cubic Cs$_2$MgSnCl$_6$ [Fm$\bar{3}$m, No. 225] was studied in PET-MAD-S 1.6 (machine-learned potential), where its shear modulus (Hill average) equals 15.18 GPa, its Young's modulus (Hill average) equals 38.77 GPa, its elastic constant C11 equals 57.00 GPa, its elastic constant C12 equals 15.06 GPa, its elastic constant C44 equals 12.20 GPa and its Poisson's ratio (Hill average) equals 0.278.

Within vdW-DF3-opt2, trigonal Ta$_2$W$_3$C$_2$N$_3$ [P3m1, No. 156] is found to have a volume of 11 Å³ per atom.

monoclinic FrKBrCl [P2/m, No. 10] was studied in r²SCAN+D3(BJ), where its energy of formation equals -2.2 eV per atom.

Within GGA-PBEsol, orthorhombic Ca$_2$GaSi$_3$ [Pmm2, No. 25] (remark: without LO-TO splitting) is found to have a top optical phonon of 443 cm⁻¹.